| compound | space group | system | theory | remark | result |
|---|---|---|---|---|---|
| WAs2 | C2/m | Pt substituting for W, 8.33% Pt | rev-vdW-DF2 | - | density of states within about 0.4 eV of the Fermi level 0.399 states/eV per atom |
| BaPtCu | P-6m2, hexagonal | neutral boron at an interstitial site (B_i), 24-atom cell | HSE12 | - | density of states within about 0.4 eV of the Fermi level 0.271 states/eV per atom |
| Zr4GaSi | I422, tetragonal | neutral interstitial zirconium (Zr_i), 24-atom cell | DFT (LDA) | - | density of states within about 0.4 eV of the Fermi level 0.727 states/eV per atom |
| TiSi3TaC5 | P3m1, trigonal | neutral vacant titanium site (Va_Ti), 40-atom cell | SOGGA11 | - | density of states within about 0.4 eV of the Fermi level 0.215 states/eV per atom |
| La2Zn4GaAl3 | P-4m2, tetragonal | neutral zinc on the lanthanum site (Zn_La), 30-atom cell | r2SCAN+SOC | - | density of states within about 0.4 eV of the Fermi level 0.308 states/eV per atom |
| gamma-TiAl | P4/mmm | Ag substituting for Al, 1 in 16 | optPBE-vdW | - | density of states within about 0.4 eV of the Fermi level 0.926 states/eV per atom |
| BaSrIr2 | Pmc21, orthorhombic | - | DFT (r2SCAN) | - | density of states within about 0.4 eV of the Fermi level 0.492 states/eV per atom; energy of mixing from BaIr and SrIr in the Pnma structure 7.284 meV/atom |
| Au2Ga2Sb | P63/mmc, hexagonal | neutral vacant antimony site (Va_Sb), 30-atom cell | r2SCAN+SOC | - | density of states within about 0.4 eV of the Fermi level 0.338 states/eV per atom |
| NbAu2 | P6/mmm | Re substituting for Au, 5.56% Re | HSEsol | - | density of states within about 0.4 eV of the Fermi level 0.334 states/eV per atom |
| Fe2Co2PtNi | P3m1, trigonal | - | DFT (r2SCAN) | - | density of states within about 0.4 eV of the Fermi level 0.591 states/eV per atom; spin polarisation near the Fermi level -58.03 %; largest spin moment on one atom 3.110 μB |
| Hf3ZrTiN5 | R3m | As substituting for N (site 2 of 5), 1 in 20 | DFT (r2SCAN) | - | density of states within about 0.4 eV of the Fermi level 0.324 states/eV per atom |
| Ti5Sn2 | C2/m | - | r2SCAN+D3(BJ) | - | density of states within about 0.4 eV of the Fermi level 1.004 states/eV per atom |
| Mg2Ni3As | R-3m, rhombohedral | - | r2SCAN-L | - | density of states within about 0.4 eV of the Fermi level 0.498 states/eV per atom |
| Ti2Ru | P4/mmm, tetragonal | neutral vacant ruthenium site (Va_Ru), 24-atom cell | vdW-DF3-opt1 | - | density of states within about 0.4 eV of the Fermi level 0.983 states/eV per atom |
| YScInAl | P4mm, tetragonal | cadmium dopant on an indium site (Cd_In), 1 in 8 | DFT (r2SCAN) | - | density of states within about 0.4 eV of the Fermi level 0.552 states/eV per atom |
| Zr7TiN8 | P4/mmm, tetragonal | neutral vacant nitrogen site (Va_N) (site 3 of 4), 32-atom cell | r2SCAN+SOC | - | density of states within about 0.4 eV of the Fermi level 0.363 states/eV per atom |
| Zr4PN2 | Cmcm, orthorhombic | neutral helium at an interstitial site (He_i), 28-atom cell | hybrid DFT (HSE06) | - | density of states within about 0.4 eV of the Fermi level 0.346 states/eV per atom |
| MgNbPd6 | P4/mmm, tetragonal | neutral vacant magnesium site (Va_Mg), 32-atom cell | r2SCAN+SOC | - | density of states within about 0.4 eV of the Fermi level 0.636 states/eV per atom |
| PdCu2 | I4/mmm, tetragonal | - | optPBE-vdW | - | density of states within about 0.4 eV of the Fermi level 0.298 states/eV per atom |
| Ni5CuGe2 | Pbam | Bi substituting for Ge, 1 in 8 | optB88-vdW | - | density of states within about 0.4 eV of the Fermi level 0.547 states/eV per atom |
| TiAl3 | I4/mmm | Sc substituting for Al (site 2 of 5), 8.33% Sc | HISS | - | density of states within about 0.4 eV of the Fermi level 0.360 states/eV per atom |
| La2Pd2PAsO2 | P4mm | neutral La vacancy (site 1 of 2), 32-atom cell | M06-SX | - | density of states within about 0.4 eV of the Fermi level 0.210 states/eV per atom |
| LiCu3AgZn4 | Imm2, orthorhombic | - | DFT (PBEsol) | - | density of states within about 0.4 eV of the Fermi level 0.267 states/eV per atom; energy of mixing from LiAg4Zn4 and LiCu4Zn4 in the I4/mmm structure 17.33 meV/atom |
| L21 MnFe2Si | - | bismuth dopant on a silicon site (Bi_Si), 1 in 8 | DFT (r2SCAN) | doubtful: the cells may be in different spin or electronic states, so their differences needn't come from the stated change | density of states within about 0.4 eV of the Fermi level 0.630 states/eV per atom; spin polarisation near the Fermi level 80.51 %; net spin moment of the cell 25 μB; largest spin moment on one atom 3.010 μB |
| Rh2Ni2AsP | P4mm, tetragonal | iridium dopant on a rhodium site (Ir_Rh) (next to 1 P), 1 in 8 | DFT (r2SCAN) | - | density of states within about 0.4 eV of the Fermi level 0.208 states/eV per atom |
| Fe5Co3 | P4/mmm, tetragonal | gallium dopant on a cobalt site (Ga_Co) (site 1 of 2), 1 in 12 | DFT (PBEsol) | - | density of states within about 0.4 eV of the Fermi level 0.735 states/eV per atom; spin polarisation near the Fermi level -38.77 %; net spin moment of the cell 69.9 μB; largest spin moment on one atom 2.691 μB |
| Mg3Sc4Cu | P4/mmm, tetragonal | - | DFT (PBEsol) | - | density of states within about 0.4 eV of the Fermi level 1.080 states/eV per atom |
| Y4TeSe2 | R-3m, rhombohedral | - | DFT (r2SCAN) | - | density of states within about 0.4 eV of the Fermi level 0.571 states/eV per atom |
| kotulskite (PdTe) | P63/mmc, hexagonal | bismuth dopant on a palladium site (Bi_Pd), 12.5% Bi | MS1 | - | density of states within about 0.4 eV of the Fermi level 0.532 states/eV per atom |
| Ba3Ta4O12 | Im-3m | S substituting for O, 8.33% S | DFT (PBEsol) | - | density of states within about 0.4 eV of the Fermi level 0.192 states/eV per atom |
| MnCo2Al | Fm-3m, cubic | iron dopant on an aluminum site (Fe_Al), 1 in 8 | r2SCAN+rVV10 | - | density of states within about 0.4 eV of the Fermi level 0.730 states/eV per atom; spin polarisation near the Fermi level 23.04 %; net spin moment of the cell 37.66 μB; largest spin moment on one atom 2.967 μB |
| Fe6GaSi | P4/mmm, tetragonal | - | DFT (r2SCAN) | - | density of states within about 0.4 eV of the Fermi level 0.728 states/eV per atom; spin polarisation near the Fermi level -43.99 %; largest spin moment on one atom 2.580 μB |